Simulation summary

Q: What does PBEsol on HSE06 geometries give for the point defect Mo(Al) in AlN (charge 0, spin 1/2, about Cs symmetry, nucleus: N with 3 Al at 1.87 to 1.89 Å and 1 Mo at 1.98 Å, 1.98 Å from the atom with the most spin, mean of 2 alike) (remark: the ground state is unsure; the sign means little, as η is near 1)?
A: The ¹⁴N quadrupole coupling constant e²qQ/h is -0.46 MHz.

Task: estimate the r2SCAN on HSE06 geometries result for a nearest-neighbor C(B)–H(i) pair in c-BN (charge -1, spin 1/2, about Cs symmetry, nucleus: N with 3 B at 1.48 to 1.49 Å, 1.96 Å from the atom with the most spin) (remark: this charge is never the stable one).
Answer: ¹⁴N quadrupole coupling constant e²qQ/h -1.89 MHz and net unpaired spin inside the atomic Voronoi polyhedron 0.243 electrons